Simulation summary

W diffusion along the coincidence interface of Mo(110) with Si-terminated 3C-SiC(111), matched at 6:5 surface cells, rotated by 19.5°, SiC strained by 2.3% and 0.2% / DFT-r2SCAN (remark: this method missed its lab check; an idealized interface) / segregation energy relative to the most stable site in bulk Mo (negative = favourable): 0.00 eV
B diffusion along the Σ19 (116)[1-10] symmetric tilt grain boundary in bcc Mo / RPBE (remark: the same calculation in r2SCAN missed its lab check) / segregation energy relative to the most stable site in bulk Mo (negative = favourable): -3.10 eV